Computed values

Q: What does GGA-PBEsol give for the (001) facet of monoclinic V$_4$W$_5$ [C2/m, #12] (6.5 Å thick film)?
A: The surface formation energy is 4.0 J m-2.

Q: What does PET-OMat-S (machine-learned potential) give for the (11$\bar{2}$0) facet of perovskite LaNiO$_3$ [R$\bar{3}$c, #167] (5.4 Å thick film)?
A: The surface formation energy is 0.9 J m-2.